* a regular O atom near the interface of amorphous SiO2 on amorphous InGaZnO4 (model 2), 2.3 Å into the amorphous InGaZnO4 from interface 1, total charge +1, reaction: O-H → H on another O, sought towards the channel's middle: HSE06 (remark: one path at one site in one model; not checked against measurements) ETS − EIS 1.37 eV, Ea,rev 0.66 eV, energy of the final state relative to the initial state 0.71 eV
* Ge_2Si≡Ge• near SiO2 on relaxed Si0.25Ge0.75(001), 0.5 Å into the Si0.25Ge0.75 from interface 2, total charge 0, reaction: Ge• + H2 → Ge-H + H: r2SCAN+rVV10 (remark: one path at one site in one model; the released atom ends up bonded, not free; more than one step, with one saddle converged; the same calculation in HSE06 missed its lab check) ETS − EIS 1.43 eV